Calculated properties

Compound; Case; Method; Remark; Isotropic ⁶⁹Ga hyperfine coupling [MHz]; Principal ⁶⁹Ga hyperfine value (smallest in size) [MHz]; Principal ⁶⁹Ga hyperfine value (middle in size) [MHz]; Principal ⁶⁹Ga hyperfine value (largest in size) [MHz]
amorphous phase of InGaZnO4 (3 K/ps quench); "Ga atom (neighbours O at 1.81, 1.83, 1.86 and 1.89 Å; nearest metal Zn at 2.68 Å; 3.72 Å from the defect) at an O vacancy (charge +1; the missing O was bonded to 2 Ga and 1 Zn; nearest metals Ga at 1.8 Å, Zn at 2.0 Å, Ga at 2.6 Å, Ga at 3.0 Å and Zn at 3.5 Å)"; HSE06 on r2SCAN geometries; "not checked against measurements; a learned potential made the glass; this method's Ga and In couplings were 30 to 70% too small in two measured radicals; the isotropic part lacks core polarization; this form is never the stable one in HSE06"; 57.0; 55.1; 55.7; 60.3